Computed values

Q: What does HSE06-D3(BJ)//r²SCAN+rVV10 give for the reaction Si-H* + SiCl4 → Si-SiCl3* + HCl (ligand exchange on a hydrogen-ended surface) on H-terminated Si(100)-(2×1) with one H per dimer atom (surface supercell of 1.18 nm²) (remark: not checked against measurements)?
A: The adsorption energy before reaction, E(adsorbed) − E(separated) is -0.45 eV, the reaction energy from separated reactants to separated products is 0.18 eV, the energy of reaction from isolated reactants to adsorbed products, before any product desorbs is -0.04 eV and the desorption energy of the gaseous product is 0.21 eV.

Task: estimate the r2SCAN result for an In atom (bonded to 5 O; 2.78 Å from the defect) at interstitial H (charge -1; as a hydroxyl; nearest metals In at 2.6 Å, In at 2.7 Å, In at 2.8 Å, In at 2.9 Å and In at 2.9 Å) in a-InZnO (In:Zn = 5:1) (remark: not checked against measurements; a learned potential made the glass; it may ionize in a larger cell; metals trap two of the electrons, and in HSE06 such forms are almost never as stable as charge +1; includes a lasting rearrangement of the glass; without the cell's charged background, about 0.2 eV higher per unit of positive charge; with the core hole its sign may differ).
Answer: In 1s BE shift (initial state only) vs. mean In BE of the defect-free film 0.38 eV and initial-state chemical shift of the In 1s XPS binding energy from the same atom's defect-free value 0.13 eV

Q: What does PBEsol ΔSCF on r²SCAN+rVV10 geometries give for a Cl atom (bonded to Mo; Cl-Mo 2.23 Å; one of 2 alike) of intact adsorbed MoCl5 on Mo(110)-(2×1) with 0.5 ML of O in threefold hollow sites (surface coverage 0.89 nm⁻²) (remark: its lab check passed, but had no case like this; partly dissociated, with a bond stretched by over 18%; at best metastable, as a reacted form is lower)?
A: The Cl 2p3/2 core-level binding energy (CLBE, Fermi-level reference, aligned to one measured peak) is 198.39 eV.

Q: What does HSE06 give for an N vacancy near the interface of pseudomorphic Al0.25Ga0.75N on GaN(0001) (4.2 Å into the GaN from interface 1, the Ga face, (0001), of GaN against Al0.25Ga0.75N, at a site bonded to 4 Ga) (remark: one site in one model)?
A: The total spin magnetisation in charge state +2 is 1 μ_B, the closest Ga–Ga distance across the vacancy at charge +2 is 3.51 Å and the max. Hirshfeld spin per atom (Ga, q = +2) is 0.15 μ_B.